Calculated properties

Q: What does transition-state theory on rev-vdW-DF2//r2SCAN+rVV10 give for HfCl4 adsorbed on a full inhibitor layer of (dimethylamino)trimethylsilane (bound by SiMe3(NMe2) → SiC5H14N* + ½ H2; 1.9 per nm²) on pristine cubic TaN(100), distorted (supercell area of 1.54 nm²) (remark: not checked against measurements; its electronic state is in doubt; the ideal slab's distortion is peculiar to this cell; with estimated vibrations)?
A: The k_B T² d ln k_des/dT for molecular desorption at 250 °C is 2.09 eV, the log10[k_des,mol (s⁻¹)] at 150 °C is -6.9, the log10[k_des,mol (s⁻¹)] at 250 °C is -2.1 and the log10[k_des,mol (s⁻¹)] at 350 °C is 1.1.

Task: estimate the transition-state theory on r2SCAN+rVV10 result for MoCl5 adsorbed on bare β-Mo2N(001) (supercell area of 1.44 nm²) (remark: not checked against measurements; r2SCAN+rVV10's magnetism here may be an artefact; the slab has a lower form).
Answer: k_B T² d ln k_des/dT for molecular desorption at 250 °C 7.13 eV, log10 of the attempt frequency for molecular desorption in s⁻¹ at 250 °C 19.3, log10[k_des,mol (s⁻¹)] at 150 °C -65.6, log10[k_des,mol (s⁻¹)] at 250 °C -49.4, log10[k_des,mol (s⁻¹)] at 350 °C -38.3 and log10[k_des,mol (s⁻¹)] at 450 °C -30.4

Q: What does transition-state theory on HSE06-D3(BJ)//r2SCAN+rVV10 give for tricarbonyl(trimethylenemethane)ruthenium adsorbed on a full inhibitor layer of aniline (bound by aniline + OH* → C6H6N* + H2O; 3.3 per nm²) on hydroxylated hexagonal La2O3(0001), with 10.0 OH per nm² (1.20 nm² cell) (remark: not checked against measurements; the slab has a lower form; the surface has many forms, and lower ones may exist; with estimated vibrations)?
A: The k_B T² d ln k_des/dT for molecular desorption at 250 °C is 0.62 eV, the log10[k_des,mol (s⁻¹)] at 150 °C is 10.1, the log10[k_des,mol (s⁻¹)] at 250 °C is 11.6 and the log10[k_des,mol (s⁻¹)] at 350 °C is 12.5.

Task: estimate the transition-state theory on HSE06-D3(BJ)//r2SCAN+rVV10 result for H2O adsorbed on a full inhibitor layer of acetic acid (bound by AcOH + OH* → C2H3O2* + H2O; 6.7 per nm²) on a-HfO2 (6.7 OH/nm²) (supercell area of 1.19 nm²) (remark: r2SCAN+rVV10 missed its lab check on layers' densities and losses; one patch of a glass that a learned potential made).
Answer: k_B T² d ln k_des/dT for molecular desorption at 250 °C 0.47 eV, log10[k_des,mol (s⁻¹)] at 150 °C 10.3, log10[k_des,mol (s⁻¹)] at 250 °C 11.4, log10[k_des,mol (s⁻¹)] at 350 °C 12.1 and log10[k_des,mol (s⁻¹)] at 450 °C 12.6

Task: estimate the transition-state theory on optB88-vdW//r2SCAN+rVV10 result for bis(ethylcyclopentadienyl)ruthenium adsorbed on a full inhibitor layer of p-toluidine (bound by toluidine → C7H8N* + ½ H2; 4.0 per nm²), less one molecule per cell, on Cu(111) (clean surface) (supercell area of 1.48 nm²) (remark: not checked against measurements; with estimated vibrations).
Answer: k_B T² d ln k_des/dT for molecular desorption at 250 °C 0.91 eV, log10[k_des,mol (s⁻¹)] at 150 °C 7.4, log10[k_des,mol (s⁻¹)] at 250 °C 9.5 and log10[k_des,mol (s⁻¹)] at 350 °C 10.9

Q: What does transition-state theory on optB88-vdW//r2SCAN+rVV10 give for Si(NCO)4 adsorbed on a full inhibitor layer of aniline (bound by aniline → C6H6N* + ½ H2; 2.6 per nm²) on Mo(110) (clean surface) (supercell area of 1.54 nm²) (remark: not checked against measurements; with estimated vibrations)?
A: The k_B T² d ln k_des/dT for molecular desorption at 250 °C is 0.74 eV, the log10[k_des,mol (s⁻¹)] at 150 °C is 8.9, the log10[k_des,mol (s⁻¹)] at 250 °C is 10.6 and the log10[k_des,mol (s⁻¹)] at 350 °C is 11.7.

Task: estimate the transition-state theory on HSE06-D3(BJ)//r2SCAN+rVV10 result for MoCl5 adsorbed on a full inhibitor layer of (dimethylamino)trimethylsilane (bound by SiMe3(NMe2) + H* → SiC3H9* + C2H7N; 3.3 per nm²), less one molecule per cell, on OH/H-terminated Si0.5Ge0.5(100) (Si-OH and Ge-H on every dimer, alternating from side to side along the row) (supercell area of 1.22 nm²) (remark: not checked against measurements; an electron may have moved between the precursor and the surface; its electronic state is in doubt; one random arrangement of the alloy; with estimated vibrations).
Answer: k_B T² d ln k_des/dT for molecular desorption at 400 °C 0.99 eV, log10[k_des,mol (s⁻¹)] at 250 °C 6.8, log10[k_des,mol (s⁻¹)] at 400 °C 9.0 and log10[k_des,mol (s⁻¹)] at 550 °C 10.3

Q: What does transition-state theory on r2SCAN+rVV10 give for tricarbonyl(cycloheptatriene)molybdenum adsorbed on a full inhibitor layer of trimethoxy(propyl)silane (bound by Si(nPr)(OMe)3 → SiC5H13O2* + CH3O*; 1.7 per nm²) on clean TiN(100) (supercell area of 1.78 nm²) (remark: not checked against measurements; with estimated vibrations)?
A: The k_B T² d ln k_des/dT for molecular desorption at 250 °C is 1.10 eV, the log10 of the attempt frequency for molecular desorption in s⁻¹ at 250 °C is 20.2, the log10[k_des,mol (s⁻¹)] at 150 °C is 7.1, the log10[k_des,mol (s⁻¹)] at 250 °C is 9.6 and the log10[k_des,mol (s⁻¹)] at 350 °C is 11.3.

Q: What does transition-state theory on r2SCAN+rVV10 give for tetrakis(ethylmethylamido)hafnium adsorbed on a-Si3N4 (F: 4.3 nm⁻², NH: 4.3 nm⁻²) (supercell area of 1.16 nm²) (remark: not checked against measurements; crowded by its periodic images; one patch of a glass that a learned potential made; the slab has a lower form)?
A: The k_B T² d ln k_des/dT for molecular desorption at 250 °C is 1.14 eV, the log10 of the attempt frequency for molecular desorption in s⁻¹ at 250 °C is 21.5, the log10[k_des,mol (s⁻¹)] at 150 °C is 8.0, the log10[k_des,mol (s⁻¹)] at 250 °C is 10.6 and the log10[k_des,mol (s⁻¹)] at 350 °C is 12.3.

Task: estimate the transition-state theory on optB88-vdW//r2SCAN+rVV10 result for bis(cyclopentadienyl)dihydridomolybdenum adsorbed on a full inhibitor layer of butanethiol (bound by BuSH → C4H9S* + ½ H2; 6.1 per nm²), less one molecule per cell, on W(110) (clean surface) (supercell area of 1.48 nm²) (remark: not checked against measurements; the reference layer relaxed to a lower form; with estimated vibrations).
Answer: k_B T² d ln k_des/dT for molecular desorption at 250 °C 0.61 eV, log10[k_des,mol (s⁻¹)] at 150 °C 9.7, log10[k_des,mol (s⁻¹)] at 250 °C 11.2 and log10[k_des,mol (s⁻¹)] at 350 °C 12.1

Task: estimate the transition-state theory on optB88-vdW//r2SCAN+rVV10 result for (1-ethyl-1,4-cyclohexadiene)(ethylbenzene)ruthenium adsorbed on amorphous SiO2 surface with 4.1 F atoms per nm² (supercell area of 1.45 nm²) (remark: not checked against measurements; crowded by its periodic images; one patch of a glass that a learned potential made; the slab has a lower form).
Answer: k_B T² d ln k_des/dT for molecular desorption at 250 °C 1.03 eV, log10[k_des,mol (s⁻¹)] at 150 °C 5.9, log10[k_des,mol (s⁻¹)] at 250 °C 8.3, log10[k_des,mol (s⁻¹)] at 350 °C 9.8 and log10[k_des,mol (s⁻¹)] at 450 °C 10.9

Q: What does transition-state theory on HSE06-D3(BJ)//r2SCAN+rVV10 give for H2 adsorbed on hydroxylated monoclinic ZrO2(-111), with 4.5 bridging OH per nm², carrying the product of Ru(acac)2(CO)2 → Ru(acac)(CO)2* + acac* (supercell area of 1.33 nm²) (remark: not checked against measurements; the precursor's own reaction is doubtful)?
A: The k_B T² d ln k_des/dT for molecular desorption at 250 °C is 0.02 eV, the log10[k_des,mol (s⁻¹)] at 150 °C is 12.4, the log10[k_des,mol (s⁻¹)] at 250 °C is 12.5, the log10[k_des,mol (s⁻¹)] at 350 °C is 12.5 and the log10[k_des,mol (s⁻¹)] at 450 °C is 12.5.

Q: What does transition-state theory on ωB97M-V//r2SCAN+rVV10 give for bis(ethylcyclopentadienyl)ruthenium adsorbed on a full inhibitor layer of aniline (bound by aniline → aniline*; 0.9 per nm²) on amorphous Al2O3 surface with 7.2 F atoms per nm² (supercell area of 1.11 nm²) (remark: not checked against measurements; one patch of a glass that a learned potential made; the slab has a lower form; with estimated vibrations)?
A: The k_B T² d ln k_des/dT for molecular desorption at 250 °C is 0.87 eV, the log10[k_des,mol (s⁻¹)] at 150 °C is 7.9, the log10[k_des,mol (s⁻¹)] at 250 °C is 9.9 and the log10[k_des,mol (s⁻¹)] at 350 °C is 11.2.

Task: estimate the transition-state theory on optB88-vdW//r2SCAN+rVV10 result for tricarbonyl(trimethylenemethane)ruthenium adsorbed on a full inhibitor layer of 1-hexene (bound by BuCHCH2 → C6H11* + ½ H2; 4.4 per nm²), less one molecule per cell, on Ru(0001) (clean surface) (supercell area of 1.57 nm²) (remark: not checked against measurements; it binds more strongly between the inhibitors; rates may be too high at low temperature; with estimated vibrations).
Answer: k_B T² d ln k_des/dT for molecular desorption at 250 °C 1.01 eV, log10[k_des,mol (s⁻¹)] at 150 °C 5.5, log10[k_des,mol (s⁻¹)] at 250 °C 7.9 and log10[k_des,mol (s⁻¹)] at 350 °C 9.4

Q: What does transition-state theory on optB88-vdW//r2SCAN+rVV10 give for MoCl5 adsorbed on a full inhibitor layer of butanethiol (bound by BuSH + OH* → C4H9S* + H2O; 3.8 per nm²) on model Ru native oxide: disordered RuO2 overlayer on Ru(0001), 3.8 OH per nm² (supercell area of 1.57 nm²) (remark: not checked against measurements; its electronic state is in doubt; one patch of a glass that a learned potential made; the adsorbed precursor is ionized, so this holds only at about one per cell; with estimated vibrations)?
A: The k_B T² d ln k_des/dT for molecular desorption at 400 °C is 1.24 eV, the log10[k_des,mol (s⁻¹)] at 250 °C is 4.9, the log10[k_des,mol (s⁻¹)] at 400 °C is 7.6 and the log10[k_des,mol (s⁻¹)] at 550 °C is 9.2.

Q: What does transition-state theory on HSE06-D3(BJ)//r2SCAN+rVV10 give for bis(ethylcyclopentadienyl)ruthenium adsorbed on a full inhibitor layer of aniline (bound by aniline + OH* → C6H6N* + H2O; 4.9 per nm²) on hydroxylated (0001) surface of wurtzite ZnO with 5.6 bridging OH groups per nm² (supercell area of 1.44 nm²) (remark: not checked against measurements; the polar slab has an unscreened field; with estimated vibrations)?
A: The k_B T² d ln k_des/dT for molecular desorption at 250 °C is 0.69 eV, the log10[k_des,mol (s⁻¹)] at 150 °C is 9.9, the log10[k_des,mol (s⁻¹)] at 250 °C is 11.6 and the log10[k_des,mol (s⁻¹)] at 350 °C is 12.6.